Calculated properties

WSi2O6 (space group C2/c) was studied in DFT-PBEsol, where its D(E) averaged from about 0.4 eV below to about 0.4 eV above EF equals 0.103 states/eV per atom.
CuPdHf4 (space group P4/mmm) was studied in MS-PBEl, where its D(E) averaged from about 0.4 eV below to about 0.4 eV above EF equals 0.645 states/eV per atom.
Within DFT-PBEsol, the neutral point defect As(Se) (site 1 of 2) in Y4SbAsSe2 (space group P2/m) (32-atom cell) is found to have a D(E) averaged from about 0.4 eV below to about 0.4 eV above EF of 0.317 states/eV per atom.
Within MS-B86bl, PdCuIn2Sn4 (space group P2/m) is found to have a D(E) averaged from about 0.4 eV below to about 0.4 eV above EF of 0.450 states/eV per atom.